- bismuth chromium oxide Bi₆Cr₂O₁₅ in Ccc2, #37: HSE06 theoretical band gap 3.34 eV
- calcium bismuth chromium oxide CaBiCrO₅ in Pbca, #61: HSE06 theoretical least direct gap 2.16 eV
- Y4As3 in R-3m: r2SCAN largest atomic moment 0.06 μB, magnetisation 0.00 T, size of the spin polarisation at Fermi level 0.00 %, lead of parallel spins over the best other order -6 meV per magnetic atom
- Zn₂SiSe₄ in I-42m, #121: G₀W₀@r2SCAN (with r2SCAN's spin-orbit coupling added) theoretical least direct gap by G0W0 with spin-orbit coupling 3.61 eV, theoretical excess of the least direct gap over the band gap by G0W0 with spin-orbit coupling 0.00 eV
- Ir2S7 in Pmmn: HSE06 theoretical least direct gap 1.99 eV
- intermetallic LaGa₂Al₂ in I4/mmm, #139: r2SCAN shear modulus 38 GPa, Young's modulus 99 GPa
- potassium lutetium oxide KLuO₂ in R-3m, #166: HSE06 theoretical least direct gap 5.45 eV
- HgSb₂O₆ in P-31m, #162: r2SCAN bulk modulus 123 GPa
- monazite-type neodymium arsenate, Eu substitutional on Nd (Eu_Nd): the study of a defect in HSE06 (with r2SCAN's lattice and size correction) (remark: 4f levels left out) defect's donor level by HSE06, below the conduction-band bottom 5.77 eV, defect's acceptor level by HSE06, above the valence-band top 4.03 eV, defect's deepest level by HSE06, from the nearer band edge 2.26 eV
- niccolite (nickel arsenide): PBEsol formation energy -0.33 eV per atom; vs measured: formation enthalpy = -72 kJ/mol (hexagonal, 298 K)
- Tl2HfTe3 in P21/m: r2SCAN+rVV10 volume 33.1 Å³ per atom
- nickel zinc silicide Ni₈ZnSi₂ in C2/m, #12, (112) face, spin polarisation off: r2SCAN work function 5.01 eV